Calculated properties

Calculations on an O atom (neighbours Ga at 1.78 Å (which has 4 O), In at 1.98 Å (4 O); 3.89 Å from the defect) at an O vacancy (charge +2; the missing O was bonded to 3 In and 1 Zn; nearest metals In at 2.2 Å, In at 2.4 Å, In at 2.8 Å, In at 3.3 Å and Zn at 3.5 Å) in low-density a-InGaZnO$_4$ (ρ = 5.53 g/cm³) with LAK ΔSCF on r2SCAN geometries (remark: not checked against measurements; a learned potential made the glass; includes a lasting rearrangement of the glass; without the cell's charged background, about 0.2 eV higher per unit of positive charge) yield an O 1s binding energy relative to the average for oxygen in the defect-free film of -0.72 eV.